DFT results

triclinic thallium mercury niobium telluride (Tl<sub>16</sub>Hg<sub>7</sub>NbTe<sub>16</sub>) (space group P1) / r2SCAN+rVV10 / net spin moment 0.00 μB/atom
Ho3Tl (space group Pm-3m) / r2SCAN / shear modulus μ 31 GPa / E 77 GPa
Cd2BeTe3 (space group Cmc21) / r2SCAN+rVV10 / formation energy per atom -0.48 eV atom⁻¹
orthorhombic lanthanum lutetium oxide (LaLuO<sub>3</sub>) (space group Pnma) / derived from HSE06, and from the study of doping limits (r2SCAN, against HSE06's band edges) / energy difference between the n-type and p-type doping limits 4.62 eV